DFT results

Formula; Space group; Case; Method; Result; measured
Fe2Si5; P4/mmm; -3% biaxial strain in the (001) plane; GGA-PBE; "lattice constant a 2.603 Å; lattice constant c 26.05 Å; density 4.746 g/cm³; mean distance to the nearest neighbour 2.346 Å; shortest distance from Fe to its first shell of neighbours 2.323 Å; longest distance from Fe to its first shell of neighbours 2.603 Å"; -
La (lanthanum); No. 229; -; r2SCAN meta-GGA; "lattice constant a 4.256 Å; density 5.984 g/cm³; mean distance to the nearest neighbour 3.686 Å; shortest distance from La to its first shell of neighbours 3.686 Å; longest distance from La to its first shell of neighbours 3.686 Å"; a = 4.26 Å (γ, bcc, above 865 C), density 5.97 g/cm³ (bcc)